We ran DFT-PBEsol on cubic AlGa3N4 [P-43m, cubic] ((001) plane strained biaxially by +1.6%) and found that its strain energy per atom is 4.365 meV per atom and its average in-plane stress (tensile positive) is 3.943 GPa.
When monoclinic PbB2SeS3 [C2, monoclinic] is calculated with DFT-PBEsol, the bulk modulus B is 50 GPa.
We ran DFT-PBEsol on monoclinic YSc5N6 [P2/m, monoclinic] and found that its formation energy is -2.02 eV per atom.
We ran PET-MAD-S 1.6 (machine-learned potential) on orthorhombic Ga2In4P3Sb3 [Pmm2, orthorhombic] and found that its Hill shear modulus is 27.97 GPa, its aggregate Young's modulus Y (VRH) is 71.77 GPa, its ν_VRH is 0.283, its empirically estimated Vickers hardness is 4.224 GPa, its isotropic aggregate V_P is 4.209 km/s and its transverse sound velocity v_t of the polycrystalline aggregate is 2.316 km/s.
We ran DFT-PBEsol on Ca3La2 [C2/m] and found that its N(E) within ~0.4 eV of E_F is 1.399 states/eV per atom.
When trigonal VTa3Hf2C6 [P3m1, trigonal] is calculated with AM05 (remark: doubtful: it includes the strain energy of another functional's geometry), the formation energy is -0.73 eV per atom.
When cubic Li9NSe3 [Pm-3m, cubic] is calculated with TASK, the effective mass of electrons is 0.34 m_e.
We ran r²SCAN+SOC on tetragonal AlGaIn2Sb4 [I-4, tetragonal] (remark: doubtful: it includes the strain energy of another functional's geometry) and found that its formation energy is -0.25 eV per atom.